{"formula": "MoW2S4Se2", "case": "isolated sheet, -1.5% biaxial strain in its plane", "xc": "r²SCAN", "remark": "doubtful", "ionization energy [eV]": 5.94}
{"formula": "titanium(IV) sulfide", "case": "isolated sheet, on the lattice of ZrS2", "xc": "HSE06", "ionization energy [eV]": 6.94}
{"formula": "Sn4S5Se3", "case": "isolated sheet, -0.5% uniaxial strain in its plane, at right angles to a shortest lattice vector", "xc": "PW91", "remark": "doubtful", "ionization energy [eV]": 6.14}
{"formula": "tungsten disulphide", "case": "isolated sheet", "xc": "r²SCAN", "ionization energy [eV]": 5.89}
{"formula": "lead(II) selenide", "case": "isolated sheet, +1% uniaxial strain in its plane, at right angles to a shortest lattice vector, other dimensions held", "xc": "rVV10", "ionization energy [eV]": 4.67}
{"formula": "SnZrS4", "case": "isolated sheet, +0.75% uniaxial strain in its plane, at right angles to a shortest lattice vector", "xc": "PBEsol", "ionization energy [eV]": 6.50}
{"formula": "Zn2PBr", "case": "sheet, -1.5% uniaxial strain along a shortest lattice vector", "xc": "r2SCAN+D3(BJ)", "remark": "doubtful", "ionization energy [eV]": 4.21}
{"formula": "SnS2", "case": "sheet", "xc": "PBE", "ionization energy [eV]": 6.31}
{"formula": "Ga4TeSSe2", "case": "sheet", "xc": "HSE06@PBE", "remark": "doubtful", "ionization energy [eV]": 5.93}
{"formula": "Ge2CO2", "case": "isolated sheet", "xc": "PBE0@PBE", "ionization energy [eV]": 8.82}
{"formula": "GaIn3S4", "case": "isolated sheet, +1% biaxial strain in its plane", "xc": "PBEsol", "remark": "doubtful", "ionization energy [eV]": 6.38}
{"formula": "arsenic(III) oxide", "case": "isolated sheet", "xc": "PBEsol", "ionization energy [eV]": 6.08}